- GaTi2 [I4/mmm, no. 139], Zr_Ti, sublattice concentration 1/18: PBEsol energy of substitution 0.30 eV
- Mn2SrBaO5 [P4/mmm, no. 123], Ti_Mn, sublattice concentration 1/8: r²SCAN+rVV10 (remark: not the ground state) energy of substitution -3.95 eV
- Cu4AgTi [F-43m, no. 216], Au_Cu, sublattice concentration 1/16: MS-PBEl (remark: doubtful: it includes the strain energy of another functional's geometry) energy of substitution -0.10 eV
- SnNb6Se8 [P-3, no. 147], Cl_Se (6-fold site), sublattice concentration 1/16: PBEsol energy of substitution 0.75 eV
- Al2Ca3P4 [C2/c, no. 15], Ge_P (6-fold site), sublattice concentration 1/16: r²SCAN+rVV10 energy of substitution 2.56 eV
- Ba2Nb5O9 [P4/mmm], Na substituting for Ba, 1 in 4: r2SCAN energy of substitution 2.22 eV
- Sn2AuCo [P-3m1, no. 164], Fe_Co, sublattice concentration 1/9: r²SCAN+rVV10 (remark: doubtful: it includes the strain energy of another functional's geometry) energy of substitution 0.33 eV
- Pt3SrP [C2/m, no. 12], Pd_Pt (12-fold site), sublattice concentration 1/18: r2SCAN energy of substitution 0.00 eV
- W4Nb5 [I4/mmm, no. 139], Zr_Nb (8-fold site), sublattice concentration 1/15: SevenNet-l3i5 (machine-learned potential) energy of substitution 0.46 eV
- BiSrLi [Pnma, no. 62], Ca_Sr, sublattice concentration 1/8: r²SCAN+D3(BJ) energy of substitution 0.19 eV
- PtTe [R-3m, no. 166], Ir_Pt, sublattice concentration 1/14: rVV10 (remark: doubtful) energy of substitution 0.82 eV
- beta-silicon nitride, Pd_Si, sublattice concentration 1/18: HSE06 energy of substitution 9.17 eV
- Ba2WO5 [Pnma], Mn substituting for W, 1 in 4: HSE06 (remark: doubtful: it includes the strain energy of another functional's geometry) energy of substitution 7.21 eV
- Nb3Se4 [P63/m, no. 176], P_Se (6-fold site), sublattice concentration 1/24: r²SCAN+SOC (remark: doubtful: it includes the strain energy of another functional's geometry) energy of substitution 0.11 eV
- AlCo4Mn2Ge [R-3m, no. 166], Cd_Mn, sublattice concentration 1/8: BEEF-vdW (remark: doubtful: it includes the strain energy of another functional's geometry) energy of substitution 2.35 eV
- ZrSnS3Se [P3m1], Al substituting for Sn (site 1 of 2), 1 in 6: r²SCAN+D3(BJ) energy of substitution -0.45 eV
- Hf3RhCu2Al3 [P31m], Ru substituting for Rh, 1 in 6: PET-OMat-S (machine-learned potential) energy of substitution 0.78 eV
- GaIn3Se3S, Pb_Ga in a sheet, sublattice concentration 1/4: r²SCAN+rVV10 energy of substitution 1.40 eV
- Ba2Ag4InSn3 [C222], Ge substituting for Sn (5-fold site), 1 in 9: PBEsol energy of substitution 0.18 eV
- Ga3In2NiY3 [P31m, no. 157], Al_Ga, sublattice concentration 1/9: HSE06 energy of substitution -0.05 eV
- L12 Rh3Ti, Pt_Ti, sublattice concentration 1/8: SevenNet-0 (machine-learned potential) energy of substitution 2.85 eV
- Fe4CoB2Si [Fmmm], Ga substituting for B, 1 in 8: optPBE-vdW (remark: doubtful: it includes the strain energy of another functional's geometry) energy of substitution 1.94 eV
- Ni4La2GeSb3 [P-4m2, no. 115], Si_Sb (4-fold site), sublattice concentration 1/12: r²SCAN+rVV10 energy of substitution -0.32 eV
- GaMg3 [Pmmn, no. 59], Al_Ga, sublattice concentration 1/8: r2SCAN energy of substitution 0.36 eV
- ZnAgMg [P-6m2, no. 187], Cd_Zn, sublattice concentration 1/12: PBEsol energy of substitution 0.11 eV
- Zn3Sr [C2/m, no. 12], Li_Zn (site 3 of 3), sublattice concentration 1/27: r²SCAN+D3(BJ) energy of substitution 0.18 eV
- Mg2Au9Zn [P4/mmm], Hg substituting for Au (site 1 of 4), 1 in 18: r²SCAN+SOC energy of substitution 0.47 eV
- BiAs3S6 [P21/m], Te substituting for S (site 1 of 6), 1 in 24: vdW-DF-cx (remark: doubtful: it includes the strain energy of another functional's geometry) energy of substitution 0.53 eV
- φ-In2Ag [I4/mcm, no. 140], Fe_Ag, sublattice concentration 1/8: r2SCAN energy of substitution 0.86 eV
- Zn2Be2MgS5 [R3m, no. 160], Ga_Zn (site 2 of 2), sublattice concentration 1/6: r²SCAN+D4 (remark: doubtful: it includes the strain energy of another functional's geometry) energy of substitution 2.10 eV
- Ir6Hf5Mg [C2/m, no. 12], Ru_Ir (next to 6 Hf, 4 Ir and 2 Mg), sublattice concentration 1/12: r2SCAN energy of substitution 0.30 eV
- Rh6TiHf [P4/mmm, no. 123], Na_Hf, sublattice concentration 1/4: PBEsol energy of substitution 4.70 eV